First-principles data

DFT-HSE06 run on wurtzite AlN, K-for-Al substitution, charge -1, spin 1/2, about Cs symmetry, nucleus: N with 4 Al at 1.86 to 1.90 Å, 2.73 Å from the atom with the most spin, mean of 2 alike finished: nitrogen-14 hyperfine interaction tensor eigenvalue closest to zero = 2.03 MHz, ¹⁴N principal hyperfine coupling constant (middle by magnitude) = 2.03 MHz, principal ¹⁴N hyperfine coupling constant of largest magnitude = 9.96 MHz, core-polarization correction to the ¹⁴N Fermi-contact hyperfine coupling = -2.44 MHz